Computed values

Within PET-OMat-S (machine-learned potential), hexagonal Nb-Ru-Mo compound NbRu<sub>4</sub>Mo [P-6m2] is found to have a shear modulus (Hill average) of 98.06 GPa, a Young's modulus (Hill average) of 261.4 GPa, a Poisson's ratio (Hill average) of 0.333, a longitudinal speed of sound in a polycrystal of 5.977 km/s, a transverse speed of sound in a polycrystal of 2.992 km/s and an elastic Debye temperature of 405.3 K.
Within MACE-MPA-0 (machine-learned potential), Li2TaNbO6 [P1] is found to have a shear modulus (Hill average) of 33.72 GPa, a Young's modulus (Hill average) of 86.86 GPa, a highest zone-centre vibration of the computed cell of 745.5 cm⁻¹, an energy of mixing from LiTaO3 and LiNbO3 in the P-1 structure of -0.725 meV/atom, a Poisson's ratio (Hill average) of 0.288 and a longitudinal speed of sound in a polycrystal of 4.778 km/s.
triclinic Cu<sub>2</sub>ZnGeSe<sub>2</sub>STe [P1] was studied in PET-MAD-S 1.6 (machine-learned potential), where its shear modulus (Hill average) equals 28.04 GPa, its Young's modulus (Hill average) equals 73.22 GPa, its highest zone-centre vibration of the computed cell equals 302.6 cm⁻¹, its energy of mixing from Cu2ZnGeS3Te and Cu2ZnGeSe3Te in the Cm structure equals 3.118 meV/atom, its Poisson's ratio (Hill average) equals 0.306 and its longitudinal speed of sound in a polycrystal equals 4.289 km/s.
rhombohedral B<sub>2</sub>PN [R3m] was studied in PET-OMAD-S (machine-learned potential), where its shear modulus (Hill average) equals 174.2 GPa, its Young's modulus (Hill average) equals 413.0 GPa, its elastic constant C11 equals 405.0 GPa, its elastic constant C12 equals 91.46 GPa, its elastic constant C13 equals 99.80 GPa and its elastic constant C33 equals 609.3 GPa.
Within PET-MAD-S 1.6 (machine-learned potential), trigonal Hf<sub>4</sub>Al<sub>2</sub>CB [P-3m1] is found to have a shear modulus (Hill average) of 85.88 GPa, a Young's modulus (Hill average) of 205.3 GPa, an elastic constant C11 of 221.7 GPa, an elastic constant C12 of 48.60 GPa, an elastic constant C13 of 63.52 GPa and an elastic constant C33 of 215.6 GPa.
orthorhombic Ca<sub>2</sub>AlSi<sub>3</sub> (calcium aluminum silicide) [Imm2] was studied in PET-OMat-S (machine-learned potential), where its shear modulus (Hill average) equals 31.14 GPa, its Young's modulus (Hill average) equals 79.20 GPa, its Poisson's ratio (Hill average) equals 0.272, its longitudinal speed of sound in a polycrystal equals 6.341 km/s, its transverse speed of sound in a polycrystal equals 3.551 km/s and its elastic Debye temperature equals 423.5 K.
Within MACE-MPA-0 (machine-learned potential), triclinic Os<sub>2</sub>AlInO<sub>8</sub> (osmium aluminum indium oxide) [P-1] is found to have a shear modulus (Hill average) of 77.55 GPa, a Young's modulus (Hill average) of 204.4 GPa, a highest zone-centre vibration of the computed cell of 670.3 cm⁻¹, an energy of mixing from OsAlO4 and OsInO4 in the P21/c structure of 27.86 meV/atom, a Poisson's ratio (Hill average) of 0.318 and a longitudinal speed of sound in a polycrystal of 5.994 km/s.
rhombohedral Mg<sub>5</sub>ZnS<sub>3</sub>Se<sub>3</sub> [R3] was studied in MACE-MPA-0 (machine-learned potential), where its shear modulus (Hill average) equals 18.59 GPa, its Young's modulus (Hill average) equals 49.64 GPa, its elastic constant C11 equals 78.05 GPa, its elastic constant C12 equals 44.15 GPa, its elastic constant C13 equals 33.40 GPa and its elastic constant C33 equals 75.07 GPa.
triclinic ordered P<sub>2</sub>Se<sub>0.5</sub>S<sub>0.5</sub> [P-1] was studied in rVV10, where its shear modulus (Hill average) equals 23.28 GPa, its Young's modulus (Hill average) equals 54.90 GPa, its highest zone-centre vibration of the computed cell equals 449.5 cm⁻¹, its energy of mixing from P2Se and P2S in the P21/m structure equals -1.866 meV/atom and its Poisson's ratio (Hill average) equals 0.179.
wurtzite-derived Mg2SbN3 [Cmc21] was studied in PET-OMAD-S (machine-learned potential), where its shear modulus (Hill average) equals 58.99 GPa, its Young's modulus (Hill average) equals 151.8 GPa, its Poisson's ratio (Hill average) equals 0.287, its longitudinal speed of sound in a polycrystal equals 6.748 km/s, its transverse speed of sound in a polycrystal equals 3.690 km/s and its elastic Debye temperature equals 513.6 K.
orthorhombic ordered K<sub>0.75</sub>Rb<sub>0.25</sub>Br [Cmmm] was studied in PET-MAD-S 1.6+D3(BJ) (machine-learned potential), where its shear modulus (Hill average) equals 8.98 GPa, its Young's modulus (Hill average) equals 22.49 GPa, its Poisson's ratio (Hill average) equals 0.253, its longitudinal speed of sound in a polycrystal equals 3.018 km/s, its transverse speed of sound in a polycrystal equals 1.736 km/s and its elastic Debye temperature equals 173.2 K.
tetragonal MgAl<sub>2</sub>GeN<sub>4</sub> [I-42m] was studied in SevenNet-0 (machine-learned potential), where its shear modulus (Hill average) equals 88.29 GPa, its Young's modulus (Hill average) equals 225.8 GPa, its elastic constant C11 equals 243.4 GPa, its elastic constant C12 equals 133.9 GPa, its elastic constant C13 equals 138.6 GPa and its elastic constant C33 equals 224.9 GPa.